Relaxed structures from a DFT study of N on Te's site next to interstitial H in ZnTe (F-43m)

They can include metastable forms and reference structures, such as a clean host or a free molecule. Learned potentials proposed many of the starting structures, and made any amorphous part.

A periodic cell (HNTe127Zn128), relaxed in HSE06:
257
Lattice="-12.2924 12.2924 12.2924 12.2924 -12.2924 12.2924 12.2924 12.2924 -12.2924" pbc="T T T"
Zn 12.766 9.431 -9.431
Zn 9.231 12.234 -9.191
Te 10.892 10.719 -7.799
Te 7.707 7.696 -7.695
Te 13.864 7.7 -7.7
Te 7.7 13.818 -7.687
Zn 6.167 6.155 -6.154
Zn 12.296 6.174 -6.173
Zn 9.301 9.242 -6.223
Zn 6.156 12.292 -6.143
Te 7.726 10.747 -4.65
Te 7.685 4.61 -4.609
Te 13.823 4.623 -4.623
Te 4.621 7.682 -4.612
Te 10.765 7.694 -4.622
Te 4.614 13.831 -4.607
Zn 6.153 3.069 -3.068
Zn 12.29 3.081 -3.081
Zn 18.427 3.078 -3.077
Zn 3.084 6.147 -3.065
Zn 15.358 6.143 -3.068
Zn 9.227 6.154 -3.083
Zn 6.176 9.224 -3.097
Zn 12.301 9.229 -3.081
Zn 3.077 12.294 -3.071
Zn 9.223 12.291 -3.083
Zn 6.139 15.376 -3.066
Zn 3.05 18.515 -2.992
Te 4.625 10.751 -1.551
Te 7.672 1.527 -1.526
Te 13.827 1.541 -1.541
Te 19.965 1.539 -1.539
Te 4.605 4.593 -1.525
Te 10.75 4.609 -1.537
Te 16.897 4.608 -1.532
Te 1.541 7.685 -1.536
Te 7.685 7.679 -1.539
Te 13.824 7.685 -1.534
Te 10.756 10.755 -1.538
Te 1.537 13.83 -1.536
Te 7.683 13.83 -1.543
Te 4.598 16.914 -1.528
Te 1.573 20.091 -1.4
Zn 6.106 0.004 -0.004
Zn 12.29 0.003 -0.003
Zn 18.429 -0.002 0.002
Zn 9.21 3.07 0.002
Zn 15.36 3.071 0.004
Zn 6.15 6.137 0
Zn 12.287 6.145 0
Zn 0 6.156 0.002
Zn 3.083 9.224 -0.003
Zn 9.222 9.216 -0.002
Zn 6.147 12.293 -0.005
Zn 3.064 15.373 0.009
Zn 3.101 3.063 0.059
H 1.205 -1.208 1.208
Te 7.666 -1.538 1.538
Te 13.831 -1.534 1.533
Te 19.969 -1.538 1.538
Te 10.754 1.536 1.538
Te 16.9 1.536 1.542
Te 1.537 4.617 1.537
Te 7.642 4.567 1.545
Te 13.826 4.609 1.539
Te -1.538 7.685 1.542
Te 4.614 7.681 1.535
Te 10.742 7.668 1.541
Te 1.533 10.753 1.533
Te 7.683 10.754 1.534
Te -1.537 13.83 1.539
Te 4.608 13.827 1.533
Te 1.538 16.917 1.539
Te 4.493 1.401 1.574
Te -1.4 20.09 1.574
N 1.796 -1.797 1.797
Zn 2.859 -0.473 2.86
Zn 6.162 -3.099 3.099
Zn 12.291 -3.068 3.068
Zn 18.435 -3.077 3.077
Zn 9.21 -0.009 3.064
Zn 15.361 0.003 3.084
Zn 6.069 2.992 3.051
Zn 0.058 3.063 3.102
Zn 12.29 3.071 3.077
Zn 18.437 3.066 3.085
Zn -3.067 6.148 3.085
Zn 9.195 6.117 3.069
Zn 15.365 6.143 3.076
Zn 3.076 6.15 3.077
Zn -0.004 9.224 3.084
Zn 6.15 9.217 3.073
Zn 12.289 9.21 3.069
Zn -3.071 12.294 3.078
Zn 3.068 12.293 3.068
Zn 9.221 12.289 3.069
Zn 0.009 15.373 3.065
Zn 6.149 15.361 3.066
Zn 3.099 18.422 3.1
Zn -2.991 18.515 3.052
Te 1.574 1.401 4.493
Te 7.703 -4.624 4.624
Te 13.833 -4.603 4.603
Te 4.591 -1.571 4.591
Te 10.757 -1.532 4.608
Te 16.904 -1.535 4.614
Te 7.669 1.528 4.598
Te 13.833 1.55 4.625
Te -1.526 4.593 4.605
Te 4.596 4.586 4.596
Te 10.753 4.607 4.614
Te 16.903 4.613 4.621
Te -4.613 7.682 4.622
Te 1.534 7.681 4.614
Te 7.68 7.671 4.611
Te 13.826 7.679 4.612
Te -1.551 10.751 4.626
Te 4.603 10.751 4.603
Te 10.755 10.751 4.608
Te -4.608 13.832 4.615
Te 1.532 13.827 4.609
Te 7.684 13.825 4.605
Te -1.527 16.914 4.599
Te 4.624 16.88 4.625
Zn 12.288 -6.131 6.132
Zn -0.003 0.004 6.106
Zn 6.117 -0.003 6.118
Zn 12.291 0.005 6.148
Zn 3.051 2.992 6.069
Zn 9.208 3.066 6.139
Zn 0 6.137 6.15
Zn 6.137 6.126 6.138
Zn 9.227 9.207 6.146
Zn -0.005 12.293 6.148
Zn 6.131 12.296 6.132
Zn -3.066 15.376 6.14
Zn 6.15 -6.15 6.151
Zn 3.099 -3.099 6.163
Zn 9.222 -3.065 6.15
Zn 15.368 -3.073 6.15
Zn -3.069 3.068 6.153
Zn 15.36 3.097 6.176
Zn 12.292 6.142 6.156
Zn -6.156 6.155 6.167
Zn -3.098 9.224 6.176
Zn 3.073 9.216 6.151
Zn -6.144 12.293 6.157
Zn 3.066 15.361 6.151
Te 1.545 4.567 7.642
Te 7.686 -7.687 7.688
Te 13.84 -7.661 7.663
Te 4.623 -4.624 7.705
Te 10.759 -4.604 7.685
Te 1.538 -1.537 7.667
Te 7.668 -1.53 7.669
Te 13.831 -1.534 7.684
Te -1.527 1.527 7.671
Te 4.598 1.528 7.67
Te 10.754 1.543 7.683
Te -4.611 4.61 7.685
Te 7.682 4.607 7.683
Te 13.837 4.65 7.726
Te -7.697 7.696 7.707
Te -1.54 7.678 7.685
Te 4.611 7.671 7.68
Te 10.766 7.687 7.7
Te -4.651 10.748 7.727
Te 7.662 10.744 7.663
Te 1.534 10.753 7.684
Te -7.688 13.819 7.701
Te -1.543 13.83 7.684
Te 4.605 13.824 7.685
Zn 12.282 -9.171 9.173
Zn 9.213 -6.134 9.215
Zn 6.149 -3.065 9.224
Zn 12.295 -3.068 9.221
Zn 3.064 -0.008 9.211
Zn 9.21 0.003 9.211
Zn 0.001 3.07 9.21
Zn 6.139 3.066 9.209
Zn 12.294 3.082 9.223
Zn 3.068 6.117 9.196
Zn 9.224 6.139 9.225
Zn -3.084 6.153 9.226
Zn -0.002 9.215 9.222
Zn 6.146 9.207 9.227
Zn 12.35 9.191 9.231
Zn -9.192 12.235 9.231
Zn -3.083 12.291 9.224
Zn 3.068 12.288 9.222
Zn 9.172 12.302 9.173
Zn -6.224 9.242 9.301
Te 13.855 -10.708 10.709
Te -1.538 4.609 10.75
Te 1.541 7.667 10.742
Te 10.709 10.729 10.709
Te 10.752 -7.672 10.753
Te 7.683 -4.604 10.761
Te 4.608 -1.531 10.758
Te 10.75 -1.534 10.751
Te 1.537 1.537 10.755
Te 7.683 1.543 10.756
Te 4.614 4.607 10.754
Te 10.766 4.62 10.766
Te -4.623 7.694 10.765
Te 7.7 7.687 10.767
Te 4.608 10.75 10.756
Te -1.538 10.754 10.757
Te -7.8 10.719 10.893
Zn 11.869 -11.87 11.87
Zn 9.171 -9.171 12.284
Zn 6.13 -6.131 12.29
Zn 3.067 -3.067 12.292
Zn 9.22 -3.068 12.297
Zn -0.004 0.004 12.291
Zn 6.147 0.006 12.293
Zn 12.288 0.002 12.29
Zn -3.083 3.082 12.29
Zn 3.077 3.071 12.291
Zn 9.223 3.082 12.295
Zn -0.001 6.145 12.288
Zn 6.156 6.142 12.293
Zn -6.175 6.174 12.295
Zn 12.289 6.185 12.289
Zn -3.082 9.228 12.302
Zn 3.069 9.209 12.29
Zn 9.231 9.191 12.352
Zn -9.433 9.432 12.766
Te 7.661 -7.661 13.841
Te 4.602 -4.602 13.834
Te 1.532 -1.532 13.832
Te 7.682 -1.533 13.832
Te -1.542 1.542 13.827
Te 4.624 1.551 13.835
Te -4.625 4.624 13.823
Te 1.538 4.609 13.827
Te 7.726 4.65 13.838
Te -1.535 7.684 13.825
Te 4.611 7.678 13.828
Te 10.708 -10.708 13.856
Te -7.702 7.701 13.864
Zn 6.149 -3.072 15.369
Zn 3.082 0.004 15.362
Zn 0.003 3.072 15.362
Zn 6.175 3.098 15.362
Zn -3.07 6.142 15.359
Zn 3.075 6.142 15.366
Te 4.613 -1.534 16.905
Te 1.541 1.537 16.901
Te -1.534 4.609 16.898
Te 4.621 4.613 16.904
Zn 3.076 -3.076 18.436
Zn 0 -0.001 18.43
Zn -3.079 3.078 18.428
Zn 3.084 3.066 18.439
Te 1.536 -1.537 19.97
Te -1.54 1.54 19.966

A periodic cell (HNTe127Zn128), relaxed in DD-r2SCAN (12.7% exact exchange):
257
Lattice="-12.2225 12.2225 12.2225 12.2225 -12.2225 12.2225 12.2225 12.2225 -12.2225" pbc="T T T"
Zn 12.686 9.382 -9.382
Zn 9.177 12.164 -9.136
Te 10.829 10.658 -7.752
Te 7.663 7.651 -7.651
Te 13.783 7.66 -7.66
Te 7.655 13.739 -7.642
Zn 9.248 9.188 -6.186
Zn 6.131 6.119 -6.119
Zn 12.227 6.141 -6.14
Zn 6.12 12.222 -6.107
Te 7.641 4.583 -4.583
Te 13.744 4.598 -4.598
Te 4.595 7.637 -4.585
Te 10.704 7.649 -4.595
Te 7.682 10.686 -4.623
Te 4.588 13.753 -4.58
Zn 12.22 3.064 -3.064
Zn 18.324 3.059 -3.059
Zn 9.174 6.118 -3.066
Zn 15.271 6.107 -3.051
Zn 6.141 9.171 -3.079
Zn 12.231 9.175 -3.063
Zn 3.06 12.224 -3.053
Zn 9.171 12.22 -3.064
Zn 6.119 3.05 -3.05
Zn 3.067 6.111 -3.047
Zn 6.104 15.288 -3.048
Zn 3.034 18.409 -2.974
Te 7.629 1.517 -1.517
Te 13.748 1.532 -1.532
Te 19.853 1.529 -1.529
Te 4.58 4.567 -1.516
Te 10.689 4.583 -1.528
Te 16.801 4.581 -1.523
Te 1.533 7.641 -1.527
Te 7.642 7.634 -1.53
Te 13.746 7.64 -1.525
Te 4.599 10.69 -1.541
Te 10.695 10.693 -1.528
Te 1.529 13.751 -1.527
Te 7.64 13.751 -1.533
Te 4.573 16.818 -1.518
Te 1.564 19.975 -1.393
Zn 6.074 0.002 -0.002
Zn 12.22 0.003 -0.003
Zn 18.325 -0.003 0.003
Zn 9.158 3.052 0.002
Zn 15.274 3.053 0.004
Zn 0.002 6.12 0.003
Zn 6.115 6.102 0.001
Zn 12.218 6.109 0
Zn 3.066 9.171 -0.002
Zn 9.169 9.162 -0.001
Zn 6.113 12.222 -0.004
Zn 3.048 15.285 0.009
Zn 3.085 3.046 0.058
H 1.188 -1.189 1.189
Te 7.624 -1.53 1.53
Te 13.753 -1.525 1.525
Te 19.856 -1.529 1.53
Te 10.694 1.527 1.53
Te 16.804 1.527 1.534
Te 7.599 4.54 1.537
Te 1.529 4.589 1.53
Te 13.748 4.582 1.531
Te -1.528 7.641 1.534
Te 4.588 7.637 1.527
Te 10.681 7.623 1.533
Te 1.524 10.692 1.525
Te 7.64 10.692 1.526
Te 4.583 13.748 1.525
Te -1.527 13.751 1.53
Te 1.53 16.82 1.53
Te 4.47 1.393 1.564
Te -1.393 19.975 1.564
N 1.778 -1.778 1.778
Zn 2.839 -0.464 2.84
Zn 9.159 -0.009 3.048
Zn 6.035 2.975 3.034
Zn 0.009 15.285 3.048
Zn 6.115 15.274 3.05
Zn -2.975 18.409 3.035
Zn 6.126 -3.081 3.081
Zn 12.221 -3.052 3.052
Zn 18.33 -3.06 3.06
Zn 15.274 0.002 3.067
Zn 0.058 3.046 3.086
Zn 18.334 3.048 3.068
Zn 12.221 3.053 3.061
Zn -3.048 6.111 3.068
Zn 3.06 6.115 3.06
Zn 9.143 6.081 3.052
Zn 15.279 6.106 3.059
Zn -0.003 9.171 3.067
Zn 6.116 9.164 3.057
Zn 12.22 9.156 3.052
Zn -3.053 12.224 3.061
Zn 3.051 12.223 3.052
Zn 9.169 12.219 3.052
Zn 3.081 18.318 3.081
Te 1.564 1.393 4.47
Te 7.659 -4.597 4.598
Te 13.754 -4.578 4.578
Te 4.561 -1.561 4.562
Te 10.697 -1.524 4.583
Te 16.807 -1.527 4.588
Te 7.626 1.519 4.574
Te 13.755 1.541 4.6
Te -1.517 4.567 4.581
Te 4.571 4.559 4.572
Te 10.692 4.58 4.589
Te 16.808 4.585 4.595
Te -4.586 7.637 4.595
Te 1.526 7.637 4.588
Te 7.637 7.627 4.586
Te 13.749 7.634 4.586
Te -1.542 10.69 4.6
Te 4.577 10.69 4.578
Te 10.695 10.689 4.582
Te 1.524 13.748 4.583
Te 7.641 13.746 4.58
Te -4.581 13.753 4.589
Te -1.519 16.818 4.574
Te 4.597 16.785 4.598
Zn 3.034 2.975 6.036
Zn 6.115 -6.116 6.116
Zn 12.219 -6.099 6.099
Zn 3.081 -3.081 6.127
Zn 15.281 -3.057 6.116
Zn 9.17 -3.049 6.116
Zn -0.003 0.003 6.075
Zn 6.081 -0.005 6.082
Zn 12.222 0.004 6.114
Zn 9.156 3.048 6.105
Zn -3.051 3.05 6.119
Zn 15.274 3.079 6.141
Zn -6.12 6.119 6.132
Zn 0.001 6.102 6.116
Zn 6.103 6.091 6.103
Zn 12.223 6.107 6.121
Zn -3.08 9.171 6.141
Zn 3.056 9.164 6.116
Zn 9.174 9.155 6.112
Zn -6.107 12.221 6.121
Zn -0.005 12.222 6.114
Zn 6.098 12.225 6.099
Zn -3.048 15.288 6.105
Zn 3.049 15.274 6.116
Te 7.644 -7.644 7.644
Te 13.762 -7.621 7.622
Te 10.699 -4.579 7.642
Te 1.53 -1.53 7.625
Te 7.624 -1.522 7.625
Te 13.753 -1.526 7.641
Te -1.518 1.517 7.63
Te 4.573 1.519 7.627
Te 10.694 1.533 7.64
Te 1.536 4.54 7.6
Te -4.584 4.583 7.642
Te 7.639 4.581 7.639
Te -1.531 7.634 7.642
Te 4.585 7.627 7.637
Te 1.525 10.692 7.641
Te 7.621 10.683 7.622
Te 4.579 13.746 7.642
Te -1.534 13.751 7.64
Te 4.597 -4.597 7.66
Te 13.759 4.623 7.683
Te 10.705 7.642 7.656
Te -7.652 7.651 7.663
Te -4.624 10.686 7.683
Te -7.643 13.739 7.656
Zn 12.214 -9.125 9.126
Zn 3.051 6.081 9.144
Zn 9.125 12.23 9.126
Zn 9.163 -6.102 9.163
Zn 12.226 -3.052 9.17
Zn 6.115 -3.049 9.171
Zn 3.048 -0.009 9.16
Zn 9.158 0.002 9.158
Zn 6.104 3.048 9.157
Zn 0.002 3.052 9.159
Zn 12.224 3.064 9.171
Zn -3.066 6.118 9.175
Zn 9.172 6.103 9.173
Zn 12.28 9.136 9.177
Zn -6.187 9.188 9.248
Zn -0.002 9.162 9.17
Zn 6.111 9.155 9.175
Zn -9.137 12.165 9.177
Zn -3.064 12.22 9.171
Zn 3.051 12.219 9.17
Te 13.78 -10.654 10.654
Te 10.693 -7.631 10.694
Te 7.641 -4.579 10.699
Te 4.582 -1.524 10.697
Te 10.689 -1.526 10.69
Te 1.529 1.527 10.694
Te 7.639 1.533 10.695
Te -1.529 4.583 10.689
Te 4.588 4.58 10.693
Te 10.705 4.593 10.706
Te -4.596 7.649 10.704
Te 1.532 7.623 10.681
Te 7.656 7.642 10.706
Te -1.529 10.693 10.696
Te 4.582 10.689 10.696
Te 10.654 10.664 10.654
Te -7.753 10.658 10.83
Zn 11.813 -11.814 11.814
Zn 9.125 -9.125 12.215
Zn 6.098 -6.099 12.22
Zn 3.051 -3.051 12.222
Zn 9.169 -3.052 12.227
Zn -0.003 0.003 12.221
Zn 6.113 0.004 12.223
Zn 12.219 0.002 12.22
Zn -3.065 3.064 12.221
Zn 3.06 3.053 12.222
Zn 9.17 3.064 12.225
Zn -6.141 6.141 12.227
Zn 0 6.109 12.219
Zn 6.12 6.107 12.224
Zn 12.22 6.147 12.22
Zn -3.064 9.174 12.232
Zn 3.051 9.156 12.22
Zn 9.177 9.136 12.281
Zn -9.383 9.382 12.687
Te -1.533 1.533 13.749
Te -4.598 4.598 13.745
Te 1.53 4.582 13.749
Te -1.526 7.639 13.747
Te 4.585 7.634 13.75
Te 10.654 -10.654 13.781
Te 7.621 -7.621 13.762
Te 4.577 -4.578 13.755
Te 1.525 -1.525 13.753
Te 7.64 -1.526 13.753
Te 4.599 1.541 13.756
Te 7.682 4.623 13.76
Te -7.661 7.66 13.784
Zn 6.115 -3.057 15.281
Zn 3.066 0.002 15.275
Zn 0.003 3.053 15.274
Zn 6.141 3.079 15.275
Zn -3.052 6.107 15.272
Zn 3.058 6.107 15.28
Te 4.588 -1.527 16.808
Te 1.533 1.527 16.805
Te -1.524 4.581 16.802
Te 4.595 4.585 16.808
Zn 3.059 -3.06 18.331
Zn 0.002 -0.003 18.325
Zn 3.067 3.048 18.334
Zn -3.06 3.059 18.325
Te 1.529 -1.529 19.856
Te -1.529 1.529 19.854

A periodic cell (HNTe127Zn128), relaxed in r2SCAN:
257
Lattice="-12.2279 12.2279 12.2279 12.2279 -12.2279 12.2279 12.2279 12.2279 -12.2279" pbc="T T T"
Zn 12.689 9.388 -9.387
Zn 9.18 12.17 -9.14
Te 10.834 10.663 -7.755
Te 7.665 7.654 -7.654
Te 13.788 7.665 -7.665
Te 7.659 13.745 -7.644
Zn 9.251 9.192 -6.189
Zn 6.133 6.122 -6.122
Zn 12.232 6.144 -6.144
Zn 6.122 12.227 -6.109
Te 7.644 4.585 -4.585
Te 13.75 4.601 -4.6
Te 4.596 7.64 -4.587
Te 10.708 7.653 -4.597
Te 7.685 10.691 -4.625
Te 4.59 13.759 -4.582
Zn 6.121 3.051 -3.051
Zn 12.225 3.066 -3.066
Zn 18.333 3.061 -3.06
Zn 9.178 6.12 -3.067
Zn 15.278 6.11 -3.053
Zn 6.143 9.175 -3.08
Zn 12.236 9.179 -3.064
Zn 3.061 12.229 -3.054
Zn 9.174 12.226 -3.065
Zn 3.068 6.113 -3.049
Zn 6.107 15.295 -3.049
Zn 3.035 18.417 -2.976
Te 7.633 1.518 -1.517
Te 13.754 1.534 -1.533
Te 19.862 1.529 -1.529
Te 4.583 4.569 -1.517
Te 10.693 4.585 -1.529
Te 16.809 4.583 -1.524
Te 1.534 7.644 -1.528
Te 7.645 7.637 -1.53
Te 13.752 7.643 -1.526
Te 4.601 10.695 -1.542
Te 10.7 10.698 -1.529
Te 1.53 13.757 -1.527
Te 7.643 13.757 -1.534
Te 4.575 16.826 -1.519
Te 1.565 19.983 -1.393
Zn 6.077 0.003 -0.003
Zn 12.226 0.003 -0.003
Zn 18.332 -0.002 0.003
Zn 9.162 3.053 0.002
Zn 15.28 3.055 0.004
Zn 0.002 6.123 0.003
Zn 6.118 6.105 0.002
Zn 12.223 6.112 0
Zn 3.067 9.175 -0.002
Zn 9.173 9.166 -0.001
Zn 6.115 12.228 -0.004
Zn 3.049 15.292 0.009
Zn 3.088 3.047 0.059
H 1.185 -1.185 1.185
Te 7.628 -1.531 1.531
Te 13.758 -1.526 1.526
Te 19.864 -1.53 1.53
Te 10.698 1.528 1.531
Te 16.811 1.528 1.535
Te 7.602 4.542 1.538
Te 1.53 4.591 1.53
Te 13.754 4.584 1.531
Te -1.528 7.644 1.535
Te 4.59 7.641 1.528
Te 10.685 7.627 1.534
Te 1.525 10.697 1.526
Te 7.643 10.697 1.527
Te -1.528 13.757 1.531
Te 4.584 13.754 1.525
Te 1.53 16.828 1.531
Te 4.472 1.393 1.566
Te -1.394 19.983 1.565
N 1.776 -1.776 1.777
Zn 2.84 -0.462 2.841
Zn 9.163 -0.009 3.05
Zn 6.038 2.976 3.036
Zn 0.008 15.292 3.05
Zn -2.977 18.417 3.036
Zn 6.128 -3.082 3.082
Zn 12.227 -3.053 3.054
Zn 18.338 -3.061 3.062
Zn 15.28 0.002 3.068
Zn 0.058 3.047 3.088
Zn 18.342 3.049 3.069
Zn 12.226 3.054 3.062
Zn -3.049 6.113 3.069
Zn 3.061 6.117 3.062
Zn 9.147 6.084 3.054
Zn 15.286 6.109 3.06
Zn -0.003 9.175 3.068
Zn 6.118 9.168 3.059
Zn 12.225 9.16 3.053
Zn -3.055 12.229 3.062
Zn 3.053 12.229 3.054
Zn 9.173 12.224 3.053
Zn 6.118 15.281 3.051
Zn 3.082 18.327 3.082
Te 1.565 1.393 4.473
Te 7.662 -4.599 4.599
Te 13.76 -4.58 4.581
Te 4.563 -1.561 4.563
Te 10.701 -1.525 4.585
Te 16.814 -1.528 4.591
Te 7.63 1.519 4.576
Te 13.761 1.542 4.602
Te -1.518 4.569 4.583
Te 4.573 4.562 4.574
Te 10.696 4.582 4.591
Te 16.815 4.587 4.597
Te -4.587 7.64 4.597
Te 1.527 7.641 4.591
Te 7.64 7.631 4.588
Te 13.755 7.637 4.587
Te -1.543 10.695 4.602
Te 4.58 10.695 4.581
Te 10.7 10.693 4.584
Te -4.583 13.759 4.591
Te 1.524 13.754 4.585
Te 7.644 13.752 4.582
Te -1.52 16.826 4.575
Te 4.598 16.794 4.599
Zn 3.035 2.976 6.039
Zn 6.118 -6.118 6.119
Zn 12.224 -6.102 6.102
Zn 3.081 -3.082 6.129
Zn 9.174 -3.051 6.118
Zn 15.287 -3.058 6.119
Zn -0.003 0.003 6.078
Zn 6.084 -0.005 6.085
Zn 12.227 0.004 6.116
Zn 9.16 3.049 6.108
Zn -3.052 3.051 6.122
Zn 15.281 3.081 6.144
Zn -6.122 6.122 6.134
Zn 0.001 6.105 6.119
Zn 6.105 6.094 6.106
Zn 12.229 6.11 6.123
Zn -3.081 9.175 6.144
Zn 3.058 9.168 6.119
Zn 9.178 9.159 6.115
Zn -6.11 12.227 6.123
Zn -0.005 12.228 6.116
Zn 6.102 12.231 6.102
Zn -3.05 15.295 6.108
Zn 3.05 15.281 6.118
Te 7.647 -7.647 7.647
Te 13.767 -7.626 7.626
Te 10.703 -4.582 7.645
Te 1.53 -1.531 7.628
Te 7.627 -1.523 7.628
Te 13.759 -1.526 7.644
Te -1.518 1.518 7.634
Te 4.575 1.519 7.631
Te 10.698 1.534 7.644
Te 1.537 4.542 7.603
Te -4.586 4.585 7.645
Te 7.642 4.583 7.643
Te -1.531 7.637 7.646
Te 4.587 7.631 7.641
Te 1.526 10.697 7.644
Te 7.625 10.688 7.626
Te -1.535 13.757 7.643
Te 4.581 13.752 7.645
Te 4.598 -4.599 7.663
Te 13.765 4.625 7.686
Te 10.71 7.645 7.659
Te -7.654 7.654 7.666
Te -4.625 10.69 7.686
Te -7.645 13.745 7.659
Zn 12.22 -9.132 9.132
Zn 3.053 6.084 9.148
Zn 9.131 12.236 9.132
Zn 9.167 -6.105 9.167
Zn 6.118 -3.051 9.175
Zn 12.231 -3.053 9.174
Zn 3.049 -0.009 9.164
Zn 9.161 0.002 9.162
Zn 6.107 3.049 9.161
Zn 0.002 3.053 9.163
Zn 12.23 3.065 9.175
Zn -3.068 6.12 9.179
Zn 9.176 6.106 9.177
Zn 12.286 9.14 9.181
Zn -0.002 9.166 9.174
Zn 6.114 9.159 9.179
Zn -9.14 12.169 9.181
Zn -3.066 12.226 9.175
Zn 3.052 12.224 9.174
Zn -6.19 9.192 9.252
Te 13.789 -10.66 10.66
Te 10.698 -7.635 10.699
Te 7.645 -4.582 10.704
Te 4.585 -1.525 10.702
Te 10.694 -1.526 10.695
Te 1.53 1.527 10.699
Te 7.643 1.534 10.699
Te -1.53 4.585 10.694
Te 4.59 4.582 10.697
Te 10.71 4.595 10.71
Te 1.533 7.626 10.686
Te 7.658 7.645 10.711
Te -4.598 7.653 10.709
Te -1.53 10.698 10.701
Te 4.583 10.694 10.7
Te 10.659 10.667 10.66
Te -7.756 10.663 10.835
Zn 11.823 -11.824 11.824
Zn 9.131 -9.132 12.22
Zn 6.102 -6.102 12.225
Zn 3.053 -3.053 12.227
Zn 9.173 -3.053 12.232
Zn -0.003 0.003 12.227
Zn 6.116 0.004 12.228
Zn 12.225 0.002 12.225
Zn -3.067 3.066 12.226
Zn 3.061 3.054 12.227
Zn 9.174 3.065 12.23
Zn -6.144 6.144 12.233
Zn 0 6.112 12.224
Zn 6.122 6.11 12.229
Zn 12.225 6.151 12.225
Zn -3.065 9.179 12.237
Zn 3.052 9.16 12.226
Zn 9.18 9.14 12.286
Zn -9.388 9.387 12.69
Te 10.659 -10.66 13.789
Te 7.625 -7.626 13.768
Te 4.58 -4.581 13.761
Te 1.525 -1.526 13.759
Te 7.644 -1.527 13.759
Te -1.534 1.533 13.755
Te 4.601 1.542 13.761
Te -4.601 4.6 13.751
Te 1.531 4.584 13.755
Te 7.685 4.625 13.765
Te -1.527 7.643 13.753
Te 4.586 7.638 13.756
Te -7.665 7.665 13.789
Zn 6.119 -3.059 15.288
Zn 3.068 0.002 15.281
Zn 0.003 3.054 15.281
Zn 6.143 3.08 15.281
Zn -3.053 6.11 15.279
Zn 3.059 6.109 15.286
Te 4.59 -1.528 16.815
Te 1.534 1.528 16.812
Te -1.525 4.583 16.81
Te 4.596 4.587 16.816
Zn 3.061 -3.062 18.338
Zn 0.002 -0.003 18.333
Zn 3.068 3.049 18.343
Zn -3.061 3.061 18.333
Te 1.53 -1.53 19.865
Te -1.53 1.529 19.863
